Task: estimate the HSE06+SOC result for As_Si at the a-Ti0.50Si0.50/Si interface (wide sample 1, layer 2, site 7, nearest neighbors: 2 Ti, 4 Si).
Answer: energy change on segregation from the bulk -0.61 eV and ΔΦ_Bn -0.110 eV

Q: What does HSE06+SOC give for Ga for Ge in the film (site 15, with 6 Ti, 1 Ge and 1 Si as neighbours) at a contact of amorphous Ti0.50(Si,Ge)0.50 on Si0.5Ge0.5, wide sample 3?
A: The energy change on segregation from the bulk is -0.42 eV and the ΔΦ_Bn is 0.018 eV.

Task: estimate the r2SCAN (our DFT code, on VASP's structure) result for boron replacing silicon at site 3 (surrounded by 4 Ti and 2 Si) in atomic plane 1 of sample 7 of an amorphous Ti0.50Si0.50 contact on silicon.
Answer: energy change on segregation from the bulk -0.19 eV and ΔΦ_Bn 0.09 eV

Task: estimate the r2SCAN (our DFT code, on VASP's structure) result for B for Ge in plane 2 (site 6, with 3 Ge and 1 Si as neighbours) at a contact of amorphous Ti0.50(Si,Ge)0.50 on Si0.5Ge0.5, wide sample 6.
Answer: energy change on segregation from the bulk -0.29 eV and ΔΦ_Bn 0.147 eV

Task: estimate the HSE06+SOC result for the As-doped a-Ti0.62(Si,Ge)0.38/Si0.5Ge0.5 interface (sample 2, dopant on Si site 3 in layer 2, coordination 1 Ti + 2 Ge + 2 Si).
Answer: energy change on segregation from the bulk -0.99 eV and ΔΦ_Bn -0.099 eV